First-principles data

Within N12, tin-site manganese (Mn<sub>Sn</sub>) in stannite SnHgCu<sub>2</sub>Te<sub>4</sub> (1 in every 4 substituted) is found to have a net spin moment of the cell of 2.999 μB and a largest spin moment on one atom of 3.288 μB. Within r2SCAN+rVV10, a neutral Te vacancy (next to 1 Cr and 3 Cu) in BaCuCrTe3 (P21/m) (24-atom cell) is found to have a net spin moment of the cell of 12 μB and a largest spin moment on one atom of 3.456 μB. The neutral iodine self-interstitial (I<sub>i</sub>) in cesium calcium iodide (R-3c) (30-atom simulation cell) was studied in r2SCAN, where its net spin moment of the cell equals 1 μB. Within rVV10, a neutral vacancy on the hydrogen sublattice (V<sub>H</sub>) (site 4 of 4) in H<sub>4</sub>MnPO<sub>5</sub>F (P-1) (24-atom simulation cell) is found to have a net spin moment of the cell of 9 μB and a largest spin moment on one atom of 4.304 μB. Molybdenum-site antimony (Sb<sub>Mo</sub>) in MoWS<sub>3</sub>Se (P-1) (1 in every 4 substituted) was studied in r2SCAN+D3(BJ) (remark: doubtful), where its net spin moment of the cell equals 0.125 μB and its largest spin moment on one atom equals 0.071 μB. Neutral antisite chromium on the platinum sublattice (Cr<sub>Pt</sub>) (next to 4 Cr and 8 Pt) in AuPt<sub>6</sub>Cr (P4/mmm) (32-atom simulation cell) was studied in r2SCAN+rVV10 (remark: doubtful), where its net spin moment of the cell equals 13.31 μB. Within PBEsol, neutral antisite molybdenum on the vanadium sublattice (Mo<sub>V</sub>) in MoVF<sub>6</sub> (R-3) (32-atom simulation cell) (remark: doubtful: two programs disagree under PBEsol) is found to have a net spin moment of the cell of 21 μB. Rh substituting for Zn in spinel ZnGa2O4 (Fd-3m) (12.5% Rh) was studied in PBEsol, where its net spin moment of the cell equals 3 μB and its largest spin moment on one atom equals 1.868 μB. A neutral vacancy on the indium sublattice (V<sub>In</sub>) (site 2 of 5) in Al<sub>3</sub>In<sub>5</sub>As<sub>8</sub> (Pm) (32-atom simulation cell) was studied in r2SCAN+D3(BJ) (remark: doubtful), where its net spin moment of the cell equals 0.953 μB. Within r2SCAN, germanium-site boron (B<sub>Ge</sub>) in LiNbO3-type zinc metagermanate (R3c) (1 in every 8 substituted) is found to have a net spin moment of the cell of 1 μB and a largest spin moment on one atom of 0.137 μB. Within LDA, antimony-site cadmium (Cd<sub>Sb</sub>) (8-fold site) in MnYbSb<sub>2</sub> (P4/nmm) (1 in every 16 substituted) (remark: doubtful) is found to have a net spin moment of the cell of 0.134 μB and a largest spin moment on one atom of 2.980 μB. Within r2SCAN, niobium-site zirconium (Zr<sub>Nb</sub>) in NbTaCr<sub>2</sub>C<sub>4</sub> (R-3m) (1 in every 4 substituted) (remark: doubtful: the cells may differ in a second way, such as a distortion that only some of them made, so their differences needn't come from the stated change) is found to have a net spin moment of the cell of 16.82 μB. Tantalum-site cadmium (Cd<sub>Ta</sub>) in fergusonite lutetium tantalate (C2/c) (x_Cd = 12.5%) was studied in r2SCAN, where its net spin moment of the cell equals 3 μB and its largest spin moment on one atom equals 0.760 μB. A neutral vacancy on the hafnium sublattice (V<sub>Hf</sub>) in HfTiCrN<sub>3</sub> (P3m1) (24-atom simulation cell) was studied in MN15-L (remark: not the ground state; doubtful), where its net spin moment of the cell equals 10.85 μB. Within TASK, zinc-site indium (In<sub>Zn</sub>) in MnZnCa<sub>3</sub>O<sub>6</sub> (R-3c) (1 in every 4 substituted) (remark: not the ground state) is found to have a net spin moment of the cell of 13 μB and a largest spin moment on one atom of 3.285 μB. Within LDA, F substituting for O (site 1 of 2) in MgMn2SnO6 (R3) (1 in 24) is found to have a net spin moment of the cell of 33 μB and a largest spin moment on one atom of 4.684 μB.